First-principles data

compound & symmetry & method & result \\
\hline
CaLa3Ga4 & P4/mmm & DFT (r2SCAN) & 5d orbital population per La atom (occupied states) 2.2; occupied La 5d band centre relative to EF -1.97 eV; 4f orbital population per La atom (occupied states) 0.2; occupied La 4f band centre relative to EF -0.96 eV; 4s orbital population per Ga atom (occupied states) 1.3; occupied Ga 4s band centre relative to EF -5.86 eV \\
C16H20N10O8Zn & P-1 & r2SCAN+rVV10 & 3d orbital population per Zn atom (occupied states) 10; barycentre of the filled part of the Zn 3d band referenced to the valence band edge Ev -3.59 eV; 2p orbital population per C atom (occupied states) 2.6; barycentre of the filled part of the C 2p band referenced to the valence band edge Ev -5.13 eV; 2p orbital population per O atom (occupied states) 4.9; barycentre of the filled part of the O 2p band referenced to the valence band edge Ev -3.20 eV \\
La2RhRuO8 & P-1 & DFT (r2SCAN) & 5d orbital population per La atom (occupied states) 1.1; barycentre of the filled part of the La 5d band referenced to the valence band edge Ev -3.36 eV; 4f orbital population per La atom (occupied states) 0.2; barycentre of the filled part of the La 4f band referenced to the valence band edge Ev -2.32 eV; 4d orbital population per Rh atom (occupied states) 6.7; barycentre of the filled part of the Rh 4d band referenced to the valence band edge Ev -4.35 eV \\
Ti8Si2Sb & C2/m & DFT (r2SCAN) & 5p orbital population per Sb atom (occupied states) 3.8; occupied Sb 5p band centre relative to EF -4.05 eV \\
AgMnO3 & Cmmm & r2SCAN+U & 4d orbital population per Ag atom (occupied states) 9.4; occupied Ag 4d band centre relative to EF -3.53 eV; 3d orbital population per Mn atom (occupied states) 4.8; occupied Mn 3d band centre relative to EF -4.65 eV; 2p orbital population per O atom (occupied states) 4.9; occupied O 2p band centre relative to EF -3.82 eV \\
Rb4PbP2S8 & Ibam & r2SCAN+rVV10 & 4p orbital population per Rb atom (occupied states) 6.0; barycentre of the filled part of the Rb 4p band referenced to the valence band edge Ev -10.17 eV; 6s orbital population per Pb atom (occupied states) 2.0; barycentre of the filled part of the Pb 6s band referenced to the valence band edge Ev -6.62 eV; 6p orbital population per Pb atom (occupied states) 1.4; 3p orbital population per P atom (occupied states) 2.8 \\
C15H15NSe2 & P-1 & r2SCAN+rVV10 & 4p orbital population per Se atom (occupied states) 3.9; barycentre of the filled part of the Se 4p band referenced to the valence band edge Ev -1.90 eV \\
Cs2SeOF4 & Cmcm & DFT (r2SCAN) & 2p orbital population per F atom (occupied states) 5.6; barycentre of the filled part of the F 2p band referenced to the valence band edge Ev -2.29 eV \\